DFT results

We ran detailed balance with unit sticking on optB88-vdW//rev-vdW-DF2 on CH3NCCH2 adsorbed on Si-terminated CoSi2(111) (remark: the same calculation in rev-vdW-DF2 missed its lab check on binding energies) and found that its log10 of the thermal desorption rate constant k_des in s⁻¹ at 200 °C is -4.8, its log10 of the thermal desorption rate constant k_des in s⁻¹ at 300 °C is -0.7 and its log10 of the thermal desorption rate constant k_des in s⁻¹ at 400 °C is 2.1.
When SiBr3N(CH3)2 adsorbed on Si-terminated C49-TiSi2(021) (axes a < c < b) is calculated with detailed balance with unit sticking on rev-vdW-DF2 (remark: this method missed its lab check on binding energies), the log10 of the thermal desorption rate constant k_des in s⁻¹ at 200 °C is 11.1, the log10 of the thermal desorption rate constant k_des in s⁻¹ at 300 °C is 12.3 and the log10 of the thermal desorption rate constant k_des in s⁻¹ at 400 °C is 13.1.
We ran detailed balance with unit sticking on rev-vdW-DF2 on CH3CH(CH3)NCHCHNC(CH2)CH3 adsorbed on the Al/Ni termination of NiAl(110) (remark: this method missed its lab check on binding energies) and found that its log10 of the thermal desorption rate constant k_des in s⁻¹ at 200 °C is -5.8, its log10 of the thermal desorption rate constant k_des in s⁻¹ at 300 °C is -1.1 and its log10 of the thermal desorption rate constant k_des in s⁻¹ at 400 °C is 2.1.
When CO/Rh(111) is calculated with detailed balance with unit sticking on r2SCAN+rVV10//rev-vdW-DF2 (remark: the same calculation in rev-vdW-DF2 missed its lab check on binding energies; the slab's lower magnetic state isn't used), the log10 of the thermal desorption rate constant k_des in s⁻¹ at 200 °C is -7.8, the log10 of the thermal desorption rate constant k_des in s⁻¹ at 300 °C is -3.7 and the log10 of the thermal desorption rate constant k_des in s⁻¹ at 400 °C is -0.8.
We ran detailed balance with unit sticking on rev-vdW-DF2 on MoI4 adsorbed on Si-terminated hexagonal MoSi2(10-11) (remark: this method missed its lab check on binding energies; the surface itself rearranges) and found that its log10 of the thermal desorption rate constant k_des in s⁻¹ at 200 °C is -19.0, its log10 of the thermal desorption rate constant k_des in s⁻¹ at 300 °C is -12.4 and its log10 of the thermal desorption rate constant k_des in s⁻¹ at 400 °C is -7.8.
We ran detailed balance with unit sticking on r2SCAN+rVV10//rev-vdW-DF2 on WF3/W(110) (remark: the same calculation in rev-vdW-DF2 missed its lab check on binding energies) and found that its log10 of the thermal desorption rate constant k_des in s⁻¹ at 200 °C is -40.6, its log10 of the thermal desorption rate constant k_des in s⁻¹ at 300 °C is -30.4 and its log10 of the thermal desorption rate constant k_des in s⁻¹ at 400 °C is -23.2.
We ran detailed balance with unit sticking on r2SCAN+rVV10//rev-vdW-DF2 on CH3I adsorbed on Si-terminated tetragonal WSi2(112) (remark: the same calculation in rev-vdW-DF2 missed its lab check on binding energies) and found that its log10 of the thermal desorption rate constant k_des in s⁻¹ at 200 °C is 9.1, its log10 of the thermal desorption rate constant k_des in s⁻¹ at 300 °C is 10.0 and its log10 of the thermal desorption rate constant k_des in s⁻¹ at 400 °C is 10.6.
We ran detailed balance with unit sticking on r2SCAN+rVV10//rev-vdW-DF2 on O3/Ir(111) (remark: the same calculation in rev-vdW-DF2 missed its lab check on binding energies; some starts fell apart, so it may be short-lived) and found that its log10 of the thermal desorption rate constant k_des in s⁻¹ at 200 °C is -15.6, its log10 of the thermal desorption rate constant k_des in s⁻¹ at 300 °C is -10.0 and its log10 of the thermal desorption rate constant k_des in s⁻¹ at 400 °C is -6.2.
When HI adspecies on the Si-terminated (011) surface of PtSi (cell axes b < a < c) is calculated with detailed balance with unit sticking on r2SCAN+rVV10//rev-vdW-DF2 (remark: the same calculation in rev-vdW-DF2 missed its lab check on binding energies; some starts fell apart, so it may be short-lived), the log10 of the thermal desorption rate constant k_des in s⁻¹ at 200 °C is 11.5, the log10 of the thermal desorption rate constant k_des in s⁻¹ at 300 °C is 11.9 and the log10 of the thermal desorption rate constant k_des in s⁻¹ at 400 °C is 12.2.
When AlCl3 adsorbed on Al/Rh-terminated RhAl(110) is calculated with detailed balance with unit sticking on optB88-vdW//rev-vdW-DF2 (remark: the same calculation in rev-vdW-DF2 missed its lab check on binding energies), the log10 of the thermal desorption rate constant k_des in s⁻¹ at 200 °C is -3.5, the log10 of the thermal desorption rate constant k_des in s⁻¹ at 300 °C is -0.1 and the log10 of the thermal desorption rate constant k_des in s⁻¹ at 400 °C is 2.2.
When Ru(CH3)Cp(CO)2 adsorbed on Ru(0001) is calculated with detailed balance with unit sticking on optB88-vdW//rev-vdW-DF2 (remark: the same calculation in rev-vdW-DF2 missed its lab check on binding energies), the log10 of the thermal desorption rate constant k_des in s⁻¹ at 200 °C is -8.9, the log10 of the thermal desorption rate constant k_des in s⁻¹ at 300 °C is -4.1 and the log10 of the thermal desorption rate constant k_des in s⁻¹ at 400 °C is -0.7.
We ran detailed balance with unit sticking on r2SCAN+rVV10//rev-vdW-DF2 on Cl atom adsorbed on the Si-terminated Mo5Si3(110) surface (remark: the same calculation in rev-vdW-DF2 missed its lab check on binding energies) and found that its log10 of the thermal desorption rate constant k_des in s⁻¹ at 200 °C is -27.1, its log10 of the thermal desorption rate constant k_des in s⁻¹ at 300 °C is -19.9 and its log10 of the thermal desorption rate constant k_des in s⁻¹ at 400 °C is -14.8.
When CH3CHCHC(CH3)O adsorbed on the Al-terminated θ-CuAl2(001) surface is calculated with detailed balance with unit sticking on optB88-vdW//rev-vdW-DF2 (remark: the same calculation in rev-vdW-DF2 missed its lab check on binding energies), the log10 of the thermal desorption rate constant k_des in s⁻¹ at 200 °C is -6.7, the log10 of the thermal desorption rate constant k_des in s⁻¹ at 300 °C is -2.2 and the log10 of the thermal desorption rate constant k_des in s⁻¹ at 400 °C is 0.9.
We ran detailed balance with unit sticking on optB88-vdW//rev-vdW-DF2 on AlH(N(CH3)2)2 adsorbed on Al-terminated γ-TiAl(110) (remark: the same calculation in rev-vdW-DF2 missed its lab check on binding energies) and found that its log10 of the thermal desorption rate constant k_des in s⁻¹ at 200 °C is -9.9, its log10 of the thermal desorption rate constant k_des in s⁻¹ at 300 °C is -4.7 and its log10 of the thermal desorption rate constant k_des in s⁻¹ at 400 °C is -1.2.
We ran detailed balance with unit sticking on rev-vdW-DF2 on AlCp adsorbed on Al/Co-terminated CoAl(110) (remark: this method missed its lab check on binding energies) and found that its log10 of the thermal desorption rate constant k_des in s⁻¹ at 200 °C is -14.8, its log10 of the thermal desorption rate constant k_des in s⁻¹ at 300 °C is -9.5 and its log10 of the thermal desorption rate constant k_des in s⁻¹ at 400 °C is -5.7.
When C6H6 adsorbed on the N/Ti termination of TiN(100) is calculated with detailed balance with unit sticking on optB88-vdW//rev-vdW-DF2 (remark: the same calculation in rev-vdW-DF2 missed its lab check on binding energies), the log10 of the thermal desorption rate constant k_des in s⁻¹ at 200 °C is 7.7, the log10 of the thermal desorption rate constant k_des in s⁻¹ at 300 °C is 8.9 and the log10 of the thermal desorption rate constant k_des in s⁻¹ at 400 °C is 9.8.
We ran detailed balance with unit sticking on optB88-vdW//rev-vdW-DF2 on H2O/Pt(111) (remark: the same calculation in rev-vdW-DF2 missed its lab check on binding energies) and found that its log10 of the thermal desorption rate constant k_des in s⁻¹ at 200 °C is 10.9, its log10 of the thermal desorption rate constant k_des in s⁻¹ at 300 °C is 11.5 and its log10 of the thermal desorption rate constant k_des in s⁻¹ at 400 °C is 11.8.
We ran detailed balance with unit sticking on optB88-vdW//rev-vdW-DF2 on CH3CH2CH3 adsorbed on Co/Si-terminated CoSi(100) (remark: the same calculation in rev-vdW-DF2 missed its lab check on binding energies) and found that its log10 of the thermal desorption rate constant k_des in s⁻¹ at 200 °C is 9.7, its log10 of the thermal desorption rate constant k_des in s⁻¹ at 300 °C is 10.6 and its log10 of the thermal desorption rate constant k_des in s⁻¹ at 400 °C is 11.2.
We ran detailed balance with unit sticking on rev-vdW-DF2 on C2H2 adsorbed on the Hf/N termination of HfN(100) (remark: this method missed its lab check on binding energies; the program warned about an electronic state) and found that its log10 of the thermal desorption rate constant k_des in s⁻¹ at 200 °C is -2.4, its log10 of the thermal desorption rate constant k_des in s⁻¹ at 300 °C is 0.9 and its log10 of the thermal desorption rate constant k_des in s⁻¹ at 400 °C is 3.1.
When Al(CH3)F2 adsorbed on Al-terminated Al3Ti(110) is calculated with detailed balance with unit sticking on RPBE//rev-vdW-DF2 (remark: the same calculation in rev-vdW-DF2 missed its lab check on binding energies), the log10 of the thermal desorption rate constant k_des in s⁻¹ at 200 °C is 5.1, the log10 of the thermal desorption rate constant k_des in s⁻¹ at 300 °C is 7.2 and the log10 of the thermal desorption rate constant k_des in s⁻¹ at 400 °C is 8.6.
We ran detailed balance with unit sticking on optB88-vdW//rev-vdW-DF2 on H2O adsorbed on Si-terminated TaSi2(10-12) (remark: the same calculation in rev-vdW-DF2 missed its lab check on binding energies) and found that its log10 of the thermal desorption rate constant k_des in s⁻¹ at 200 °C is 11.2, its log10 of the thermal desorption rate constant k_des in s⁻¹ at 300 °C is 11.8 and its log10 of the thermal desorption rate constant k_des in s⁻¹ at 400 °C is 12.2.
We ran detailed balance with unit sticking on rev-vdW-DF2 on CH3CHCH2/Ni(111) (remark: this method missed its lab check on binding energies) and found that its log10 of the thermal desorption rate constant k_des in s⁻¹ at 200 °C is 5.8, its log10 of the thermal desorption rate constant k_des in s⁻¹ at 300 °C is 7.8 and its log10 of the thermal desorption rate constant k_des in s⁻¹ at 400 °C is 9.1.
When SiH3Cl adsorbed on Ru/Si-terminated CsCl-type RuSi(110) is calculated with detailed balance with unit sticking on optB88-vdW//rev-vdW-DF2 (remark: the same calculation in rev-vdW-DF2 missed its lab check on binding energies; some starts fell apart, so it may be short-lived), the log10 of the thermal desorption rate constant k_des in s⁻¹ at 200 °C is 0.9, the log10 of the thermal desorption rate constant k_des in s⁻¹ at 300 °C is 3.6 and the log10 of the thermal desorption rate constant k_des in s⁻¹ at 400 °C is 5.4.
When Al(N(CH3)2)2(MeCp) adsorbed on Al/Sc-terminated Al3Sc(111) is calculated with detailed balance with unit sticking on optB88-vdW//rev-vdW-DF2 (remark: the same calculation in rev-vdW-DF2 missed its lab check on binding energies), the log10 of the thermal desorption rate constant k_des in s⁻¹ at 200 °C is -2.9, the log10 of the thermal desorption rate constant k_des in s⁻¹ at 300 °C is 1.3 and the log10 of the thermal desorption rate constant k_des in s⁻¹ at 400 °C is 4.1.
We ran detailed balance with unit sticking on RPBE//rev-vdW-DF2 on Ir(acac)(CO)2 adsorbed on Al/Ir-terminated IrAl(110) (acac: acetylacetonate) (remark: the same calculation in rev-vdW-DF2 missed its lab check on binding energies) and found that its log10 of the thermal desorption rate constant k_des in s⁻¹ at 200 °C is 9.6, its log10 of the thermal desorption rate constant k_des in s⁻¹ at 300 °C is 11.2 and its log10 of the thermal desorption rate constant k_des in s⁻¹ at 400 °C is 12.3.
We ran detailed balance with unit sticking on optB88-vdW//rev-vdW-DF2 on Mo(PhMe)2 adsorbed on Mo(110) (remark: the same calculation in rev-vdW-DF2 missed its lab check on binding energies) and found that its log10 of the thermal desorption rate constant k_des in s⁻¹ at 200 °C is -3.8, its log10 of the thermal desorption rate constant k_des in s⁻¹ at 300 °C is -0.1 and its log10 of the thermal desorption rate constant k_des in s⁻¹ at 400 °C is 2.4.
When surface-bound MoO2Br2 on silicon-terminated Mo3Si(110) is calculated with detailed balance with unit sticking on RPBE//rev-vdW-DF2 (remark: the same calculation in rev-vdW-DF2 missed its lab check on binding energies), the log10 of the thermal desorption rate constant k_des in s⁻¹ at 200 °C is 5.3, the log10 of the thermal desorption rate constant k_des in s⁻¹ at 300 °C is 7.6 and the log10 of the thermal desorption rate constant k_des in s⁻¹ at 400 °C is 9.2.
We ran detailed balance with unit sticking on optB88-vdW//rev-vdW-DF2 on SiI3CH2CHCH2 adsorbed on the Ni/Si termination of NiSi(111) (remark: the same calculation in rev-vdW-DF2 missed its lab check on binding energies) and found that its log10 of the thermal desorption rate constant k_des in s⁻¹ at 200 °C is -0.6, its log10 of the thermal desorption rate constant k_des in s⁻¹ at 300 °C is 3.0 and its log10 of the thermal desorption rate constant k_des in s⁻¹ at 400 °C is 5.5.
We ran detailed balance with unit sticking on r2SCAN+rVV10//rev-vdW-DF2 on surface-bound SiH3Cl on silicon-terminated NiSi2(111) (remark: the same calculation in rev-vdW-DF2 missed its lab check on binding energies) and found that its log10 of the thermal desorption rate constant k_des in s⁻¹ at 200 °C is 12.3, its log10 of the thermal desorption rate constant k_des in s⁻¹ at 300 °C is 12.7 and its log10 of the thermal desorption rate constant k_des in s⁻¹ at 400 °C is 12.9.
When Ru(EtCp)2 adsorbed on Al-terminated RuAl(100) is calculated with detailed balance with unit sticking on r2SCAN+rVV10//rev-vdW-DF2 (remark: the same calculation in rev-vdW-DF2 missed its lab check on binding energies), the log10 of the thermal desorption rate constant k_des in s⁻¹ at 200 °C is 9.7, the log10 of the thermal desorption rate constant k_des in s⁻¹ at 300 °C is 11.0 and the log10 of the thermal desorption rate constant k_des in s⁻¹ at 400 °C is 11.8.
We ran detailed balance with unit sticking on r2SCAN+rVV10//rev-vdW-DF2 on N2H4/Cu(111) (remark: the same calculation in rev-vdW-DF2 missed its lab check on binding energies) and found that its log10 of the thermal desorption rate constant k_des in s⁻¹ at 200 °C is 6.0, its log10 of the thermal desorption rate constant k_des in s⁻¹ at 300 °C is 7.6 and its log10 of the thermal desorption rate constant k_des in s⁻¹ at 400 °C is 8.7.
When adsorbed Ni(CH2CHCH2)2 on the Ni-terminated (100) surface of δ-Ni2Si (axis convention b < a < c) is calculated with detailed balance with unit sticking on optB88-vdW//rev-vdW-DF2 (remark: the same calculation in rev-vdW-DF2 missed its lab check on binding energies), the log10 of the thermal desorption rate constant k_des in s⁻¹ at 200 °C is -10.6, the log10 of the thermal desorption rate constant k_des in s⁻¹ at 300 °C is -5.6 and the log10 of the thermal desorption rate constant k_des in s⁻¹ at 400 °C is -2.1.